DFT results

| Crystal | Case | Method | Remark | Si 2p core-level binding energy shift relative to substitutional Si on the Al site in charge state +1 [eV] |
|---|---|---|---|---|
| α-Al₂O₃ | Si incorporated on the Al sublattice, charge -1, atom: Si with 3 O at 1.72 Å, part of the defect | PBEsol ΔSCF on r²SCAN geometries | such values missed their lab check; the frozen core may make Si's shifts 10 to 20% too large | -3.18 |